First-principles data

- amorphous oxide of In and Ga in the atomic ratio 1:2, In atom (bonded to 6 O; 3.68 Å from the defect) at interstitial H (charge -1; as H on metal; nearest metals Ga at 1.6 Å, In at 2.1 Å, Ga at 2.8 Å, Ga at 2.8 Å and Ga at 2.8 Å): LAK on r2SCAN geometries (remark: such values missed their lab check, which had only other elements; a learned potential made the glass; usually not the lowest form at this charge; the sign means little, as η is near 1) ¹¹⁵In quadrupole coupling C_Q (eQV_zz/h) 121 MHz
- bare m-HfO₂(001) surface, intact adsorbed SiCl4, θ = 0.95 nm⁻²: r2SCAN on r2SCAN+rVV10 geometries (remark: the surface is metastable, as it has a lower form; at best metastable, as a reacted form is lower) adsorption-induced vacuum level shift ΔE_vac (relative to the surface without adsorbate) 1.23 eV